Bi1 Co1 Zr3 [No. 11] by PET-OMat-S (machine-learned potential) => E_f -0.33 eV atom⁻¹
Ag3 Cr1 [No. 139] by DFT-r2SCAN => cell volume per atom 17.0 Å3/atom
ZnGaNO [Pca21] by DFT-r2SCAN => orientationally averaged effective hole mass (harmonic average) 0.475 m_e
B1 Li1 Se2 [No. 122], -0.5% uniaxial deformation along [001] by rSCAN => CBM effective mass 0.41 m_e
Mo1 Pt2 Se8 V1 [No. 10] by rVV10 => E_f -0.33 eV atom⁻¹
KTiCl3 [P63/mmc] by PET-OMat-S (machine-learned potential) => E_f -1.81 eV atom⁻¹
Bi1 Ga1 Sn1 [No. 107], -1% (100) biaxial strain by DFT-r2SCAN => lattice parameter c 12.06 Å, ρ_calc 8.582 g/cc, average nearest-neighbour interatomic distance 3.055 Å, shortest Bi–X distance (X in the first shell) 3.140 Å, longest Bi bond length in the first coordination shell 3.614 Å, out-of-plane strain normal to (100) 1.445 %
Cd2 Fe1 Pt3 [No. 123] by HSE12s => net magnetization 0.72 μB per atom
ZnNiO2 [R3m], spins up-up-down-down by DFT-PBEsol => net magnetization 0.00 μB per atom
Ba1 Pb2 S4 Sr1 [No. 10] by DFT-PBEsol => bulk modulus K 55 GPa
Ca1 N1 O2 Ta1 [No. 140] by LAK => CBM effective mass 0.39 m_e
Cu2 O4 Sc1 [No. 88] by MACE-MPA-0 (machine-learned potential) => cell volume per atom 10.2 Å3/atom
Br4 Pb1 Rb2 [No. 12] by DFT-PBEsol (remark: doubtful) => CBM effective mass 0.59 m_e
Mo4 Se10 Zr1 [No. 164] by r²SCAN+rVV10 => cell volume per atom 21.3 Å3/atom
PbCd2ZnSe4 [P1], Cm order with 54% unlike pairs by DFT-HSE06 => E_rel (reference: Cm ordering, 46% unlike pairs) -4.053 meV per atom
Ga2 Ge1 O5 [No. 58], under 10 GPa by DFT-PBEsol => calculated minimum vertical band gap 2.865 eV